At the HSE06+D3(BJ) level, NbF4 (space group I4/mmm, #139) shows a volume of 13.4 Å^3/atom.